Simulation summary

r²SCAN+rVV10 predicts that amorphous Si77N23 (at.%, mass density 2.402 g cm⁻³) (remark: a learned potential made the glass; this method failed its lab check; its conductivities tend to be low) has a diffuson thermal conductivity (Allen-Feldman) at 300 K of 0.776 W/(m·K) and a thermal diffusivity (300 K) of 0.446 mm²/s.
r²SCAN+rVV10 predicts that amorphous As24Te76 (remark: a learned potential made the glass; this method failed its lab check; its conductivities tend to be low) has a diffuson thermal conductivity (Allen-Feldman) at 300 K of 0.132 W/(m·K) and a thermal diffusivity (300 K) of 0.113 mm²/s.
r²SCAN+rVV10 predicts that amorphous Si66B34 (at.%, mass density 2.258 g cm⁻³) (remark: a learned potential made the glass; this method failed its lab check; its conductivities tend to be low) has a diffuson thermal conductivity (Allen-Feldman) at 300 K of 0.709 W/(m·K) and a thermal diffusivity (300 K) of 0.383 mm²/s.
r²SCAN+rVV10 predicts that amorphous Si0.81La0.14Al0.05O0.655N0.833 (remark: a learned potential made the glass; this method failed its lab check; its conductivities tend to be low) has a diffuson thermal conductivity (Allen-Feldman) at 300 K of 0.970 W/(m·K) and a thermal diffusivity (300 K) of 0.489 mm²/s.
r²SCAN+rVV10 gives amorphous Al74Si26 oxynitride with 43% N (remark: a learned potential made the glass; this method failed its lab check; its conductivities tend to be low) a diffuson thermal conductivity (Allen-Feldman) at 300 K of 1.39 W/(m·K) and a thermal diffusivity (300 K) of 0.610 mm²/s.
r²SCAN+rVV10 predicts that amorphous (Al2O3)0.613(ZrO2)0.29(SiO2)0.097 (remark: a learned potential made the glass; this method failed its lab check; its conductivities tend to be low) has a diffuson thermal conductivity (Allen-Feldman) at 300 K of 1.26 W/(m·K) and a thermal diffusivity (300 K) of 0.520 mm²/s.
r²SCAN+rVV10 predicts that amorphous (HfO2)0.844(Lu2O3)0.156 (remark: a learned potential made the glass; this method failed its lab check; its conductivities tend to be low) has a diffuson thermal conductivity (Allen-Feldman) at 300 K of 0.792 W/(m·K) and a thermal diffusivity (300 K) of 0.321 mm²/s.
r²SCAN+rVV10 predicts that amorphous Hf0.59Si0.41O1.15N0.567 (remark: a learned potential made the glass; this method failed its lab check; its conductivities tend to be low) has a diffuson thermal conductivity (Allen-Feldman) at 300 K of 0.653 W/(m·K) and a thermal diffusivity (300 K) of 0.295 mm²/s.